BEEF-vdW predicts that HgMg2S4Zn in P-4m2, #115 has a hole mass (harmonic mean over directions) of 0.557 m_e, a shear modulus (Hill average) of 20.25 GPa, a Young's modulus (Hill average) of 54.13 GPa, an elastic constant C11 of 90.56 GPa and an elastic constant C12 of 28.68 GPa. GGA-PBEsol gives Br3Cl2In2Tl3 in Cm, #8 (remark: doubtful) a hole mass (harmonic mean over directions) of 0.345 m_e.